| compound | space group | method | remark | result |
|---|---|---|---|---|
| IrRhScSi2 | I-4m2 | DFT (r2SCAN) | - | plasma energy (a) 3.9 eV; plasma energy (c) 5.5 eV |
| Ba$_{3}$Fe$_{2}$O$_{5}$Te | P4/mmm | DFT (r2SCAN) | - | rms displacement along one axis at 298 K (Ba) 0.083 Å; rms displacement along one axis at 298 K (Fe) 0.075 Å; rms displacement along one axis at 298 K (O) 0.091 Å; rms displacement along one axis at 298 K (Te) 0.092 Å |
| Cs2MnF5 | P4/mmm | r2SCAN+U and HSE06 | - | static dielectric constant 5.6 |
| LiEuO$_{2}$ | Pnma | DFT (r2SCAN) | may be too low, without LO-TO splitting | highest phonon frequency 617 cm-1 |